harmonic transition-state theory on RPBE//rev-vdW-DF2 predicts that the dissociation of adsorbed CH<sub>2</sub>CH(CH)O into adsorbed CHCH(CH)O and H on Rh(100) has a log10 k<sub>f</sub>(200 °C) in s⁻¹ of 6.5, a log10 k<sub>f</sub>(300 °C) in s⁻¹ of 7.7, a log10 k<sub>f</sub>(400 °C) in s⁻¹ of 8.5 and a 300 °C reverse rate constant per site at unit coverages, log10(k/s⁻¹) of 8.2.